Computed values

Q: What does r²SCAN give for AlP (F-43m) (in shear on (111) along [-1-12], other stresses relaxed)?
A: The separation of the aluminum–phosphorus neighbours most extended by the load when sheared to 0% strain is 2.370 Å, the separation of the aluminum–phosphorus neighbours most extended by the load when sheared to 1.4% strain is 2.370 Å, the separation of the aluminum–phosphorus neighbours most extended by the load when sheared to 3.5% strain is 2.371 Å, the separation of the aluminum–phosphorus neighbours most extended by the load when sheared to 7% strain is 2.375 Å, the separation of the aluminum–phosphorus neighbours most extended by the load when sheared to 10.5% strain is 2.381 Å and the separation of the aluminum–phosphorus neighbours most extended by the load when sheared to 14% strain is 2.389 Å.